DFT results

With r²SCAN with a full core hole, we obtain for an O atom (neighbours Ga at 1.89 Å (which has 4 O), Ga at 1.91 Å (4 O), Ga at 1.98 Å (4 O); 1.68 Å from the defect) at an O vacancy (charge +2; the missing O was bonded to 1 In and 2 Ga; nearest metals Ga at 1.6 Å, Ga at 2.1 Å, In at 2.3 Å, In at 3.3 Å and Zn at 3.6 Å) in a-InGaZnO$_{4}$ obtained at a quenching rate of 270 K ps⁻¹ (1 eV broadening, energies calibrated against the measured ZnO peak) (remark: not checked against measurements; a learned potential made the glass; includes a lasting rearrangement of the glass) an O K-edge absorption intensity at the top of peak 1 of 2 (as a cross section) of 1.29 Mb and an O K-edge XANES peak height (absolute cross section, 2nd of 2 peaks) of 0.48 Mb.